* Ru(Me-amd)2 adsorbed on Ru/Si-terminated CsCl-type RuSi(110), Me-amd: N,N'-dimethylacetamidinate: rev-vdW-DF2 (remark: this method missed its lab check) formation energy (against Ru(s), CH4(g), NH3(g) and H2(g)) 7.12 eV
* star-C4 adsorbed on Si-terminated Mo3Si(110), star-C4: three bare carbon atoms around a fourth: rev-vdW-DF2 (remark: this method missed its lab check; the surface itself rearranges) formation energy (against CH4(g) and H2(g)) 8.26 eV
* RuTi (space group Pm3̄m), neutral Ru monovacancy (V(Ru)): optB86b-vdW on r2SCAN geometries (remark: not checked against measurements) formation energy (against bulk Ru) 2.67 eV
* N_O in amorphous In-Ga-Zn-O (In:Ga:Zn = 2:3:1), at an O site originally bonded to Ga at 1.95 Å, Ga at 2.12 Å, In at 2.13 Å, In at 2.30 Å, Fermi level at the conduction band minimum, against ½N2 and ½O2: DD-PBE0 (remark: a learned potential made the glass; not checked against measurements, and a related check on crystals missed; a single hole may be bound too weakly; one site in one model) formation energy (charge 0) 4.78 eV
* amorphous indium gallium oxide (In:Ga = 2:1 in atomic ratio) with interstitial hydrogen, mean over sites, Fermi level at the conduction band minimum, against ½H2: HSE06 (relaxed in HSE06) (remark: a learned potential made the glass; not checked against measurements) formation energy (charge +1) -0.90 eV, formation energy (charge -1, counting only the hydride at -1) 1.33 eV
* CHCHCHCHCCH/TiN(100) with mixed N/Ti termination: optB88-vdW//rev-vdW-DF2 (remark: the same calculation in rev-vdW-DF2 missed its lab check) formation energy (against CH4(g) and H2(g)) 8.35 eV
* N_O in amorphous In-Zn oxide (In:Zn = 5:1), at an O site originally bonded to Zn at 2.07 Å, In at 2.16 Å, In at 2.19 Å, In at 2.33 Å, Fermi level at the conduction band minimum, against ½N2 and ½O2: HISS (remark: a learned potential made the glass; not checked against measurements, and a related check on crystals missed; one site in one model) formation energy (charge -1) 3.95 eV
* Co(C₂H₄)/Co(0001): RPBE//rev-vdW-DF2 (remark: the same calculation in rev-vdW-DF2 missed its lab check) formation energy (against Co(s), CH4(g) and H2(g)) 2.57 eV